Calculated properties

Task: estimate the HSE12s result for the (101) surface of CoPd4Al5 (P4/mmm) (11.6 Å film) (remark: doubtful: it includes the strain energy of another functional's geometry).
Answer: E_surf 1.97 J m-2

Q: What does r2SCAN give for La5NS4 (R-3m)?
A: The length of lattice vector a is 4.031 angstrom, the cell parameter along the c axis is 51.12 angstrom, the mass density is 5.794 g/cm3, the mean nearest-neighbour distance is 2.854 angstrom and the minimum interatomic distance is 2.703 angstrom.

Q: What does PBEsol give for InPt2U2 (100) (P42/mnm) (11.1 Å film) (remark: doubtful: the cells may differ in a second way, such as a distortion that only some of them made, so their differences needn't come from the stated change)?
A: The E_surf is 1.81 J m-2.

Task: estimate the BEEF-vdW result for a sheet of ZrSn2Se6 (R-3) (1 layer).
Answer: CBM depth below vacuum 5.95 eV

Task: estimate the r2SCAN result for NbNiO4 (I41md).
Answer: magnetic moment per atom 0.17 μ_B/atom

Task: estimate the PET-OMat-S (machine-learned potential) result for Ag3Co3Cu (R3m).
Answer: softest optical mode frequency at q = 0 (negative if unstable) 37.62 cm⁻¹

Task: estimate the rev-vdW-DF2 result for CuHf3 (110) (P4/mmm) (4.4 Å film).
Answer: density of states within about 0.2 eV of the Fermi energy 1.058 states/eV per atom

Q: What does PET-OMAD-S (machine-learned potential) give for Ga2Pd3SnSr3 (Amm2)?
A: The formation enthalpy is -0.64 eV/atom.

Q: What does r2SCAN give for substitutional lead on the silver site (Pb(Ag)) (4-fold site) in Ag6Al4Y (P-6m2) (1 in 18)?
A: The density of states within about 0.4 eV of the Fermi energy is 0.267 states/eV per atom.

Q: What does EAM (force field) give for Ni4Al (Imma) (remark: without LO-TO splitting)?
A: The top zone-centre optical mode is 348 cm⁻¹.

Task: estimate the SevenNet-l3i5+D3(BJ) (machine-learned potential) result for AgAuCa4N2 (010) (Amm2) (7.0 Å film).
Answer: E_surf 1.15 J m-2

Task: estimate the GAM result for Al7Ru4Sb (P1) (middle pair) (remark: doubtful: it includes the strain energy of another functional's geometry).
Answer: pair interaction energy (negative = attractive) -0.461 eV

Task: estimate the r2SCAN+SOC result for Ba2CaSr6 (C2/m).
Answer: density of states within about 0.2 eV of the Fermi energy 1.288 states/eV per atom

Task: estimate the SCAN+rVV10 result for STeW (F-43m).
Answer: density of states within about 0.4 eV of the Fermi energy 0.637 states/eV per atom

Task: estimate the HSE06 result for substitutional iron on the silicon site (Fe(Si)) (site 3 of 3) in delta-strontium metasilicate (1 in 6).
Answer: length of lattice vector a 6.937 angstrom, b lattice parameter 6.983 angstrom, cell parameter along the c axis 9.861 angstrom, ⟨d_NN⟩ (dopant site, 4-fold coordination) 1.775 angstrom and volume change per atom 0.810 %

Q: What does HSE06 give for Co3FeNi8 (P-31m) (remark: doubtful: the cell isn't fully relaxed)?
A: The magnetic moment per atom is 1.32 μ_B/atom.

Task: estimate the LDA result for substitutional indium on the magnesium site (In(Mg)) in Ag2MgSe4Te (Imma) (1 in 4).
Answer: density of states within about 0.4 eV of the Fermi energy 0.237 states/eV per atom

Task: estimate the r2SCAN+SOC result for Au2SbTe (11-20) (R-3m) (4.0 Å film).
Answer: E_surf 0.60 J m-2

Q: What does HSE06 give for Ag4Ba2Ca2F4S3Te (I4mm)?
A: The cell volume per atom is 20.3 Å³ per atom.

Task: estimate the r2SCAN result for Co3IrTi2 (R-3m).
Answer: formation enthalpy -0.30 eV/atom

Task: estimate the BEEF-vdW result for substitutional sulfur on the selenium site (S(Se)) (site 1 of 2) in 3R-niobium(IV) selenide (R3m) (1 in 32) (remark: doubtful: the cells may differ in a second way, such as a distortion that only some of them made, so their differences needn't come from the stated change).
Answer: density of states within about 0.4 eV of the Fermi energy 0.692 states/eV per atom

Task: estimate the PBEsol result for substitutional lanthanum on the scandium site (La(Sc)) (8-fold site) in AgPd4Sc3 (R-3m) (1 in 12).
Answer: density of states within about 0.4 eV of the Fermi energy 0.585 states/eV per atom

Task: estimate the HSEsol+SOC result for the (100) surface of MgAuZn2 (I-4m2) (8.1 Å film).
Answer: calculated energy band gap 0.00 eV

Q: What does PET-OMat-S (machine-learned potential) give for CaMnP2Rh (I-4m2) (remark: without LO-TO splitting)?
A: The top zone-centre optical mode is 369 cm⁻¹.